crystal; method; remark; energy barrier measured from the isolated adsorbed reactants [eV]
reaction CH3CCH* + O* → CH3CC* + OH* on the Mo(321) surface; optB88-vdW//rev-vdW-DF2; the same calculation in rev-vdW-DF2 missed its lab check; 1.52
step in which adsorbed Al(CH3)2 and adsorbed TiBr4 react to give adsorbed Al(CH3)2Br and adsorbed TiBr3 on Al-terminated Al3Ti(110); r2SCAN+rVV10//rev-vdW-DF2; "the same calculation in rev-vdW-DF2 missed its lab check; may include the slab's own magnetism; the program warned about an electronic state; further bonds break past the saddle"; 0.32